Ca-Mo co-doped m-HfO2 (P21/c), 6.25 cat% Ca and 6.25 cat% Mo (fully relaxed, single Hf28Ca2Mo2O64 SQS) was studied in HSE06 hybrid DFT (remark: not checked against measurements), where its calculated electronic band gap (counting any defect levels) equals 3.19 eV.

Within DD-PBE0 on r²SCAN+rVV10 geometries, perovskite (SrTiO3)_4 containing 3 substitutional Ba at Sr positions (lowest arrangement found, (110) film at 0% biaxial strain, space group Pm) (remark: not checked against measurements; for one orientation of the dopants) is found to have a calculated electronic band gap of 3.75 eV.